Calculated properties

| crystal | symmetry | case | theory | remark | result | lab value |
|---|---|---|---|---|---|---|
| AlLaSi | I4₁md | zinc substituting for silicon (Zn_Si), on 1 of 10 sublattice sites | GGA-PBEsol | - | lattice constant a 4.276 Å; cell length c 14.69 Å; average bond length at the dopant site (3 nearest neighbors) 2.438 Å; relative change in volume per atom 0.702 % | - |
| Cu₂NF | P-4m2 | neutral missing nitrogen atom (v_N), 32-atom simulation cell | GGA-PBEsol | - | mean outward NN displacement Δr around the defect -0.231 Å; maximum host-atom displacement 0.495 Å | - |
| Al₂AgNiRu(110) | I4mm | 8.4-Å-thick slab | GGA-PBE | - | electronic density of states near the Fermi level (within about 0.2 eV) 0.455 states/eV per atom | - |
| gray As | - | sheet, 1 layer thick | LDA | - | conduction band minimum below the vacuum level 3.80 eV | - |
| In2Ga2S2TeSe | P31m | neutral Ga vacancy (site 4 of 4), 24-atom cell | PBE+D3(BJ) | - | mean outward NN displacement Δr around the defect 0.155 Å; maximum host-atom displacement 0.632 Å | - |
| MoTaS₄ | Pmmn | - | r2SCAN+rVV10 | doubtful | electronic density of states near the Fermi level (within about 0.4 eV) 0.380 states/eV per atom | - |
| Sb₂Te₃ | R-3m | sheet, 3-layer | LDA (VWN) | doubtful: the gap is so narrow that the bands may be inverted | direction-averaged hole mass m_h (harmonic mean) 0.393 m₀ | - |
| Ti2TaAl3 | Pmmm | (110) surface, 9.2 Å film | GGA-PBEsol | - | avg. NN distance r_NN 2.754 Å; height difference between the highest and lowest nuclei in the film 7.239 Å; minimum atomic pair distance r_min 2.719 Å | - |
| Sn₂ZnNi | P-3m1 | - | PET-OMat-S (machine-learned potential) | - | formation energy -0.15 eV/atom | - |
| ZrHfSeS₅ | Pm | sheet, 2-layer | PBE+D3(BJ) | doubtful | ionisation energy 5.59 eV | - |
| rh-In₂O₃(10-11) | - | 9.2-Å-thick slab | optB88-vdW | doubtful: it includes the strain energy of another functional's geometry | surface energy σ 1.64 J m⁻² | - |
| TaTiC₂ | P4/mmm | - | r²SCAN | - | formation energy -0.95 eV/atom | - |
| InGaO2 | P3m1 | sheet, 3 layers | PBE+D3(BJ) | doubtful | cleaving energy 0.33 J m⁻² | - |
| alpha-SnO | P4/nmm | sheet, 2 layers | PBE+D3(BJ) | - | conduction band minimum below the vacuum level 3.48 eV | SnO (P4/nmm): electron affinity = 3.8 eV (printed film about 4 nm thick, UPS) |
| MnCo | P-6m2 | - | GGA-PBEsol | - | formation energy -0.03 eV/atom | - |
| zircon-type HfSiO₄(110) | - | 9.3-Å-thick slab | GGA-PBEsol | - | avg. NN distance r_NN 1.717 Å; height difference between the highest and lowest nuclei in the film 8.860 Å; minimum atomic pair distance r_min 1.623 Å | - |